Simulation summary

When a V(Te)^{0} center in a sheet of indium monotelluride (supercell of 36 atoms, under indium-rich conditions) is calculated with r²SCAN, the E_f is 1.6 eV.
When O6Pb2SnTi in No. 25 is calculated with HISS+SOC, the computed VBM–CBM gap is 3.9 eV.
We ran r²SCAN on Ta substituting for Hf in HfSb2 in P4/nmm (1 in 8) and found that its length of lattice vector a is 4.112 Å, its c is 8.521 Å, its average distance from the impurity site to the 9 nearest atoms is 3.018 Å and its ΔV/V (per-atom volumes) is -0.869 %.
We ran LDA on a (11-20)-oriented AlAs4In3 surface in No. 156 (t_film = 4.2 Å) and found that its IP is 5.5 eV.
We ran r²SCAN+rVV10 on an atomically thin sheet of NbTe4W in No. 8 (1L nanosheet) (remark: doubtful: it includes the strain energy of another functional's geometry) and found that its enthalpy of formation is -0.2 eV atom⁻¹.
We ran HSE06 on a (100)-oriented Ag2S2SnTe surface in No. 36 (t_film = 18.4 Å) and found that its average nearest-neighbor distance is 2.486 Å, its vertical distance between the film's topmost and bottommost nuclei is 16.66 Å and its smallest interatomic separation is 2.373 Å.
We ran PBEsol+DMFT on CrFe4Rh in No. 216 and found that its largest paramagnetic-state d-shell local moment at long times is 3.838 μB and its maximum equal-time d-shell moment is 4.030 μB.
When the (111) surface of K2Po in Fm-3m (19.1 Å film) is calculated with HSE12, the computed minimum vertical band gap is 2.566 eV.
We ran HSE06 on a (001)-oriented MoO6Rh2 surface in No. 136 (t_film = 9.0 Å) (remark: doubtful) and found that its computed minimum vertical band gap is 0.675 eV.
We ran PBEsol on a (100)-oriented slab of Ir2La5Zn5 (thickness ≈ 12 Å, indices referred to the ordered cell, Nd substituted for the outermost La) and found that its electronic DOS in a window of about ±0.2 eV centered on the Fermi energy is 1.428 states/eV per atom, its spin polarisation of the electronic states near the Fermi level is 41.79 % and its max. atomic spin moment m_s is 3.462 μB.
We ran HSE06 on W substituting for Ti in TiAg4 in C2/m (1 in 6) and found that its electronic DOS in a window of about ±0.4 eV centered on the Fermi energy is 0.556 states/eV per atom.
When a (110)-oriented distrontium silicide surface in No. 62 (t_film = 8.6 Å) is calculated with PBEsol+D3(BJ), the EA is 1.2 eV.
We ran HSE12 on a (11-20) film of ScCu4P2 (about 8 Å thick (on the ordered crystal's own axes), with Co for the outermost Cu) and found that its max. atomic spin moment m_s is 1.977 μB.
When Ge substituting for Al (11-fold site) in Fe5Al8 in I-43m (1 in 16) is calculated with MACE-MPA-0 (machine-learned potential), the substitutional energy is 0.4 eV.
We ran r²SCAN+rVV10 on a Si(O) center (site 1 of 2) in trirutile O6Ta2V (substituted fraction x = 1/24) (remark: not the ground state) and found that its substitutional energy is 8.9 eV.
When a (110)-oriented C4Hf3Zr surface in No. 123 (t_film = 4.6 Å) is calculated with HISS, the computed VBM–CBM gap is 0.0 eV.